compound & space group & case & method & remark & result \\
\hline
rhombohedral W-Ru-Ni-Al compound WRu$_4$NiAl$_2$ & #166 & - & r2SCAN & - & lattice constant a 4.251 Å; lattice constant c 20.62 Å; density 10.82 g/cm³; mean distance to the nearest neighbour 2.552 Å; shortest distance from Ru to its first shell of neighbours 2.527 Å; longest distance from Ru to its first shell of neighbours 2.992 Å \\
monoclinic MgTiS$_3$ (magnesium titanium sulfide) & #15 & using the MgSiS$_3$ cell parameters & PBEsol & - & electron effective mass 1.97 m_e \\
orthorhombic Zn$_2$NiIr$_2$Zr$_3$Mg & #38 & - & SevenNet-0 (machine-learned potential) & doubtful: it relaxed to a cell whose proportions differ from the given one's by over 8% & lowest optical phonon at the zone centre (negative if imaginary) 67.38 cm⁻¹ \\
triclinic Al$_3$SiCP$_2$N & #1 & - & r²SCAN+D3(BJ) & doubtful: it includes the strain energy of another functional's geometry & energy relative to the Pm order with 62% unlike pairs 126.6 meV/atom \\
Sn5S2SeTe2 & C2/m & - & PET-OMat-S (machine-learned potential) & - & volume 28 Å³/atom \\
monoclinic In$_3$Sc$_2$N$_5$ (indium scandium nitride) & #12 & [001] axis strained uniaxially by +1% & PBEsol & - & volume 12 Å³/atom \\
Au3AgSn3 & Cm & +1% biaxial strain in the (100) plane & LAK & - & density of states within about 0.2 eV of the Fermi level 0.338 states/eV per atom \\
C6H4Br2O2Se & Pc & at 1.5 GPa & HSE06+D3(BJ) & - & calculated band gap 3.9 eV \\
orthorhombic PdGeS & #29 & (010)-plane biaxial strain: +0.75% & mBJ & - & median energy of the optical transitions 2.360 eV \\
trigonal MgHg$_2$SeTe$_2$ & #156 & - & r2SCAN & - & elastic constant C33 67.57 GPa; elastic constant C44 12.08 GPa; Poisson's ratio (Hill average) 0.344; longitudinal speed of sound in a polycrystal 3.073 km/s; transverse speed of sound in a polycrystal 1.498 km/s; elastic Debye temperature 157.1 K \\
hexagonal LuHI$_2$ & #194 & +1.6% strain along the [11$\bar{2}$0] axis, no transverse cell relaxation & HSE06+BSE & - & refractive index at 589 nm with excitons 2.576 \\
orthorhombic molybdenum mononitride & #62 & [001] axis strained uniaxially by -0.8% & LAK & - & density of states within about 0.2 eV of the Fermi level 0.353 states/eV per atom \\
rhombohedral Li$_3$CuF$_6$ (lithium copper fluoride) & #146 & - & SevenNet-0 (machine-learned potential) & - & formation energy -2.3 eV/atom \\
Au4Al4TeSe7 & Pm & - & PBEsol & - & density 6.344 g/cm³; mean distance to the nearest neighbour 2.432 Å; lattice constant a 7.594 Å; lattice constant b 7.960 Å; lattice constant c 7.674 Å; β of the conventional cell 117.2 ° \\
tetragonal V-Mo-Ni compound V$_2$MoNi & #123 & under 3 GPa & PBEsol & - & density of states within about 0.2 eV of the Fermi level 1.250 states/eV per atom \\
tetragonal SrLi$_2$S$_2$ (strontium lithium sulfide) & #141 & - & evGW@r²SCAN & - & calculated smallest direct gap 5.181 eV \\